At the r2SCAN-D4//ωB97X-D3(BJ) level, the product complex of the gas-phase ligand exchange Rh(CH2CHCH2)3 + SiH2I2 → Rh(CH2CHCH2)2I + SiH2ICH2CHCH2 (singlet) (remark: not checked against measurements) shows an enthalpy at 298 K with respect to the infinitely separated reactants of -52.0 kJ mol⁻¹. At the PBE0-D3(BJ)//ωB97X-D3(BJ) level, the reactant complex of the gas-phase ligand exchange MoOCl4 + SiH3N(CH3)2 → MoO(N(CH3)2)Cl3 + SiH3Cl (total electron spin 0) (remark: not checked against measurements) shows an enthalpy at 298 K with respect to the infinitely separated reactants of -51.6 kJ mol⁻¹.